Task: estimate the a mean-field microkinetic model on rev-vdW-DF2 (worse than guessing on published processes) result for thermal (plasma-free) ALD of Ru on Ru(10-11), RuO4 + NH3 chemistry (doses: 10 Pa for 2 s then 100 Pa for 10 s, with 5 s purges) (remark: this model missed its lab check; no growth of Ru, with solid RuO2 favoured; that may be false, as this functional puts deposition too far uphill).
Answer: net Ru GPC at 200 °C 0.00 atoms/nm²